DFT results

We ran DFT (LDA) on La3Ga in P4/mmm and found that its volume is 28.4 Å³ per atom.

When Cu2SiS2Se in Imm2 is calculated with TASK, the calculated smallest direct gap is 0.879 eV.

When In2SbTe3 in P-3m1 is calculated with BEEF-vdW, the density of states within about 0.4 eV of the Fermi level is 0.278 states/eV per atom.

When Mg2CuScS4 in Amm2 is calculated with PET-OMAD-S (machine-learned potential), the energy relative to the I-42m order is 43.56 meV/atom.